Simulation summary

Calculations on the loss of one H atom from adsorbed CH$_3$C to the Mo(111) surface, leaving CH$_2$C* and H* with optB88-vdW//rev-vdW-DF2 (remark: not checked against measurements) yield a reaction energy for separately adsorbed reactants and products of -0.29 eV.
Calculations on the reaction cyclo[CH(O)CH2CHCHCHCH2CH2CH]* + O* → cyclo[CH(O)CH2CHCHCHCHCH2CH]* + OH* on Cu(111) with RPBE//rev-vdW-DF2 (remark: not checked against measurements) yield a reaction energy for separately adsorbed reactants and products of -0.37 eV.